DFT results

crystal; symmetry; case; functional; remark; result
monoclinic hafnium(IV) oxide; -; molybdenum-for-hafnium substitution, most favourable atomic arrangement for each defect charge; r2SCAN; "the supercell may bias an open shell's anisotropy; not checked against measurements"; "strain derivative of the defect formation energy, dE_f/dε, for biaxial tension in the (001) plane, q = -1, E_F at the VBM -31 meV/%; strain derivative of the defect formation energy under uniaxial tension along [100], charge state -1, Fermi level at the VBM -67 meV/%"
A-lanthanum sesquioxide; -; fluorine-for-oxygen substitution, most favourable atomic arrangement for each defect charge; r2SCAN; "unreliable, as a carrier is only weakly bound; not checked against measurements"; "strain derivative of the defect formation energy, dE_f/dε, for biaxial tension in the (001) plane, q = -1, E_F at the VBM -139 meV/%; rate of change of the formation energy with uniaxial-stress tensile strain along [100], q = -1, Fermi energy at the valence band edge, lowest value over orientations -28 meV/%; maximum strain derivative of the defect formation energy over orientations, uniaxial tension along [100], charge state -1, Fermi level at the VBM -26 meV/%"
low quartz (silicon(IV) oxide); -; selenium-for-oxygen substitution, most favourable atomic arrangement for each defect charge; HSE06; "the supercell may bias an open shell's anisotropy; not checked against measurements"; "strain derivative of the defect formation energy, dE_f/dε, for biaxial tension in the (001) plane, q = +1, E_F at the VBM -72 meV/%; rate of change of the formation energy with uniaxial-stress tensile strain along [100], q = +1, Fermi energy at the valence band edge, lowest value over orientations -67 meV/%; maximum strain derivative of the defect formation energy over orientations, uniaxial tension along [100], charge state +1, Fermi level at the VBM -17 meV/%"
bixbyite In2O3; Ia-3; Fe on In's site, in its lowest form at each charge; HSE06; "the supercell may bias an open shell's anisotropy; not checked against measurements"; "biaxial strain coefficient of the defect formation energy ((001) plane, tensile positive), lowest value over all orientations, charge state 0 72 meV/%; max. slope of formation energy vs. (001) biaxial tensile strain across orientational variants of the defect, charge 0 76 meV/%; minimum ∂E_form/∂ε over orientations, uniaxial tension along [110] with lateral relaxation, charge state 0 17 meV/%; strain sensitivity of the defect formation energy under [110] uniaxial tensile stress, signed maximum over orientations (q = 0) 31 meV/%"
β-Si3N4; P63/m; C on N's site next to interstitial O, in its lowest form at each charge; r2SCAN; "the supercell may bias an open shell's anisotropy; not checked against measurements"; "strain derivative of the formation energy in charge state 0 under tensile biaxial strain in the (001) plane -135 meV/%; minimum ∂E_form/∂ε over orientations, uniaxial tension along [100] with lateral relaxation, charge state 0 -78 meV/%; strain sensitivity of the defect formation energy under [100] uniaxial tensile stress, signed maximum over orientations (q = 0) 4 meV/%"
indium gallium zinc oxide (InGaZnO₄); No. 10; pair made of a lithium-for-zinc substitution and a tin-for-gallium substitution, cation-ordered structure, lowest-energy configuration for each charge state; HSE06; "the pair may not be bound; the supercell may bias an open shell's anisotropy; not checked against measurements"; "strain derivative of the defect formation energy, dE_f/dε, for biaxial tension in the (001) plane, q = +2, E_F at the VBM 70 meV/%; strain derivative of the defect formation energy under uniaxial tension along [100], charge state +2, Fermi level at the VBM 2 meV/%"
α-aluminum(III) oxide; -; pair made of a nitrogen-for-oxygen substitution and the copper interstitial, most favourable atomic arrangement for each defect charge; r2SCAN; "the supercell may bias an open shell's anisotropy; not checked against measurements"; "strain derivative of the defect formation energy, dE_f/dε, for biaxial tension in the (001) plane, q = +1, E_F at the VBM -82 meV/%; rate of change of the formation energy with uniaxial-stress tensile strain along [100], q = +1, Fermi energy at the valence band edge, lowest value over orientations -50 meV/%; maximum strain derivative of the defect formation energy over orientations, uniaxial tension along [100], charge state +1, Fermi level at the VBM -2 meV/%"
hafnium zirconate (HfZrO₄); No. 7; pair made of an aluminum-for-zirconium substitution and a nitrogen-for-oxygen substitution, alloy with ordered site occupancies, energetically preferred defect structure taken separately for each charge; r2SCAN; "the supercell may bias an open shell's anisotropy; not checked against measurements"; "strain derivative of the defect formation energy, dE_f/dε, for biaxial tension in the (001) plane, q = -1, E_F at the VBM 44 meV/%; strain derivative of the defect formation energy under uniaxial tension along [100], charge state -1, Fermi level at the VBM 7 meV/%"
monoclinic zirconium(IV) oxide; No. 14; pair made of a chlorine-for-oxygen substitution and a nitrogen-for-oxygen substitution, most favourable atomic arrangement for each defect charge; r2SCAN; "the supercell may bias an open shell's anisotropy; unreliable, as a carrier is only weakly bound; not checked against measurements"; "strain derivative of the defect formation energy, dE_f/dε, for biaxial tension in the (001) plane, q = -1, E_F at the VBM -285 meV/%; strain derivative of the defect formation energy under uniaxial tension along [100], charge state -1, Fermi level at the VBM -60 meV/%"
magnesium monoxide (MgO); -; pair made of a boron-for-magnesium substitution and a vacant magnesium site, most favourable atomic arrangement for each defect charge; HSE06; "the supercell may bias an open shell's anisotropy; not checked against measurements"; "biaxial strain coefficient of the defect formation energy ((001) plane, tensile positive), lowest value over all orientations, charge state 0 -33 meV/%; max. slope of formation energy vs. (001) biaxial tensile strain across orientational variants of the defect, charge 0 4 meV/%; minimum ∂E_form/∂ε over orientations, uniaxial tension along [110] with lateral relaxation, charge state 0 -39 meV/%; strain sensitivity of the defect formation energy under [110] uniaxial tensile stress, signed maximum over orientations (q = 0) 39 meV/%"
HfSiO4; I41/amd; Sn on Hf's site, in its lowest form at each charge; HSE06; "the supercell may bias an open shell's anisotropy; not checked against measurements"; "strain derivative of the defect formation energy, dE_f/dε, for biaxial tension in the (001) plane, q = +1, E_F at the VBM 51 meV/%; rate of change of the formation energy with uniaxial-stress tensile strain along [100], q = +1, Fermi energy at the valence band edge, lowest value over orientations 23 meV/%; maximum strain derivative of the defect formation energy over orientations, uniaxial tension along [100], charge state +1, Fermi level at the VBM 25 meV/%"
calcium difluoride (CaF₂); No. 225; pair made of an oxygen-for-fluorine substitution and a vacant calcium site, most favourable atomic arrangement for each defect charge; HSE06; "the supercell may bias an open shell's anisotropy; not checked against measurements"; "lower bound over defect orientations of the formation energy change per unit tensile biaxial strain in the (001) plane, charge -2, Fermi level at VBM -161 meV/%; upper bound over defect orientations of the formation energy change per unit tensile biaxial strain in the (001) plane, charge -2, Fermi level at VBM -160 meV/%; rate of change of the formation energy with uniaxial-stress tensile strain along [110], q = -2, Fermi energy at the valence band edge, lowest value over orientations -43 meV/%; maximum strain derivative of the defect formation energy over orientations, uniaxial tension along [110], charge state -2, Fermi level at the VBM -40 meV/%"